DFT results

monoclinic (P21/c) Hf0.5Zr0.5O2 with Al on 6.25% of the cation sites and compensating vacancies on 1.56% of the O sites, clamped to the polar phase's (111) plane at +1% biaxial strain, in its own lowest orientation, one quasi-random Hf15Zr15Al2O63 cell
functional: DFT (PBEsol)
remark: not checked against measurements; the monoclinic phase is strongly distorted
relative energy with respect to the ferroelectric Pca2_1 film: 39.7 meV per formula unit

α-quartz SiO2, N–Sn defect pair (NO–SnSi), charge 0, spin 1/2, about C1 symmetry, nucleus: O with 2 Si at 1.60 Å, 2.64 Å from the atom with the most spin
functional: r2SCAN on HSE06 geometries
remark: in a test radical the isotropic part was over 25% off the all-electron value
isotropic hyperfine interaction with the oxygen-17 nucleus: -4.08 MHz
¹⁷O anisotropic HFCC A_aniso (A∥ = A_iso + 2A_aniso): -1.75 MHz

reaction Pt(CH3)2(Cp)* → Pt(CH3)(Cp)* + CH3* on Si-terminated PtSi(011) (axes b < a < c)
functional: harmonic transition-state theory on RPBE//rev-vdW-DF2
remark: the surface itself rearranges; the barrier may be far too high, as the path may not begin at the reactant's lowest pose
log10(k_rev/s⁻¹) at 300 °C, per site at unit coverages: -1.7

initially unpassivated iridium (111) surface with hydrogen adsorbed to an areal density of 1.3 atoms/nm², reaction 1/2 H2(g) → H(surface), simulation cell with a 0.76 nm² cross-section parallel to the surface
functional: rev-vdW-DF2//r2SCAN+rVV10
remark: r2SCAN+rVV10 missed its lab check
ΔEr averaged over coverage from 0 to this value: -0.50 eV

NH3 adsorbed on GaAs(100)-(2×2), ending in As-S pairs, adsorbed as the whole molecule, 0.78 per square nanometre
functional: r2SCAN+rVV10
shortest adsorbate–surface N–As distance: 2.35 Å
length of the shortest N-H···S H-bond, measured from the adsorbate H atom to the acceptor: 2.58 Å
largest Δd(N-H) on adsorption: 0.003 Å

the reaction H2O* + Cl* → HCl* + OH* on Si-terminated MnP-type RhSi(011) (axes b < a < c)
functional: optB88-vdW//rev-vdW-DF2
remark: not checked against measurements
ΔEr (each adsorbed species calculated separately): 0.40 eV

β-ZrF4(100) with one added ZrF4 unit, added Zr atom (originally bonded to 6 F) carrying 4 acac (the surface has 4 F fewer), 1.54 nm² cell
functional: r2SCAN+rVV10
remark: crowded by its periodic images
net Bader charge on the Zr atom: 2.75 e
combined Bader charge of the ligands: -2.43 e
outward displacement of the Zr atom: 1.47 Å
bond length from the Zr atom to its nearest bonded surface atom: 2.18 Å
number of bonds still linking the Zr atom to the surface: 1

gaseous CoCp(CO)(NCMe), NCMe: acetonitrile
functional: ωB97M-V//PBE0-D3(BJ)
remark: a ground state's spin is unsure
singlet–triplet gap, E(triplet) − E(singlet): 1.8 kJ mol⁻¹